crystal	symmetry	system	method	remark	substitution energy [eV]
Ba2LaCu2TaO8	P4/mmm	In_Cu defect, 1 in 4	MACE-MPA-0 (machine-learned potential)	-	-1.34
InAlS3	R32	Ge_In defect, 1 in 6	PET-OMat-S (machine-learned potential)	-	1.15
ordered Ba0.75Sr0.25S	Pm-3m	La_Sr defect, 1 in 4	PW91	doubtful: it includes the strain energy of another functional's geometry	0.38
CrSi2	I4/mmm	Re substituting for Cr, 1 in 9	AM05	doubtful: it includes the strain energy of another functional's geometry	0.27